Computed values

When a neutral Ge vacancy defect in NiZr4Ge (I422) (calculated in a cell of 24 atoms) is calculated with GGA-PBEsol, the density of states within about 0.4 eV of the Fermi level is 1.166 states/eV per atom. We ran GGA-PBEsol on a neutral Ir-on-Sc antisite defect (site 2 of 3) in SnIr6Sc5 (C2/m) (calculated in a cell of 24 atoms) and found that its density of states within about 0.4 eV of the Fermi level is 0.456 states/eV per atom. When a neutral Ta vacancy defect in Fe3V2Ta (P4/mmm) (calculated in a cell of 24 atoms) is calculated with GGA-PBEsol, the spin polarisation near the Fermi level is 1.28 %, the net spin moment of the cell is 1.435 μB and the largest spin moment on one atom is 0.230 μB. When a neutral Hf vacancy defect in a sheet of Ti2HfTe6 (calculated in a cell of 36 atoms) is calculated with HSE12s (remark: doubtful), the ionization energy is 5.25 eV. We ran PBEsol+DMFT on an In dopant on a Mg site in Co2MgP2 (I4/mmm) (1 out of 5) and found that its largest lasting moment of a d shell in the paramagnet is 0.194 μB and its largest instantaneous moment of a d shell is 1.347 μB. When a B dopant on a C site in Ag3NaK2C6N6 (P-31m) (1 out of 12) is calculated with r²SCAN+rVV10 (remark: doubtful: it relaxed to a cell whose proportions differ from the given one's by over 8%), the substitution energy is 2.25 eV. We ran HSE06 on a Sr dopant on a K site in HgKRbTe (F-43m) (1 out of 8) (remark: doubtful: it includes the strain energy of another functional's geometry) and found that its substitution energy is 0.10 eV. When Pb5CdSe3Te3 (P1) is calculated with HSE06, the theoretical widest gap near the Fermi level is 1.115 eV and the theoretical gap between filled and empty levels is 1.115 eV.